Simulation summary

| Crystal | Space group | System | Theory | Result | measured |
|---|---|---|---|---|---|
| Ca4N2HCl | R-3m | - | PET-OMAD-S (machine-learned potential) | lowest optical-branch frequency at the BZ center (negative for an imaginary mode) 72.01 1/cm | - |
| bromoform (CHBr3) | P63, no. 173 | pressurized to 4.5 GPa | LDA | lowest optical-branch frequency at the BZ center (negative for an imaginary mode) 63.23 1/cm | - |
| PtAu2Ag4 intermetallic | Cmmm, no. 65 | - | EAM (force field) | lowest optical-branch frequency at the BZ center (negative for an imaginary mode) -27.49 1/cm | - |
| RuLiC2O6 | R-3, no. 148 | - | HSE06 | lowest optical-branch frequency at the BZ center (negative for an imaginary mode) 219.6 1/cm | - |
| strontium tantalum oxide (Sr2TaO4) | I4/mmm, no. 139 | - | PBEsol | lowest optical-branch frequency at the BZ center (negative for an imaginary mode) 88.96 1/cm | - |
| wurtzite MgS | P63mc | started as wurtzite | r2SCAN | lowest optical-branch frequency at the BZ center (negative for an imaginary mode) 92.51 1/cm; mean clamped-ion dielectric constant 3.757; isotropically averaged refractive index n(λ → ∞) 1.938; extraordinary minus ordinary refractive index 0.023 | MgS (Fm-3m): refractive index = 2.268 (at 589 nm, 298 K); MgS (rock-salt, Fm-3m): electronic permittivity = 5.11 |
| Ta2TiMo5 intermetallic | I4/mmm, no. 139 | - | PET-MAD-S 1.6 (machine-learned potential) | lowest optical-branch frequency at the BZ center (negative for an imaginary mode) 118.0 1/cm | - |
| magnesium lanthanum telluride (MgLa2Te4) | R-3m, no. 166 | - | optPBE-vdW | lowest optical-branch frequency at the BZ center (negative for an imaginary mode) 25.76 1/cm | - |